DFT results

tetragonal Ba1 Cu2 Ga2 (space group P4/nmm, tetragonal) by r2SCAN-L -> density of states within about 0.2 eV of the Fermi level 0.639 states/eV per atom